{"formula": "Ta4CN3", "sg": "P-6m2", "case": "(11-20) surface, 4.4 Å film", "xc": "PET-MAD-S 1.6 (machine-learned potential)", "surface energy [J/m²]": 3.46}
{"formula": "AgAuCa6", "sg": "I4/mmm", "case": "(100) surface, 10.4-Å-thick slab", "xc": "r2SCAN", "mean distance to the nearest neighbour [Å]": 3.223, "distance between the film's outermost nuclei [Å]": 8.029, "shortest distance between two atoms [Å]": 2.951}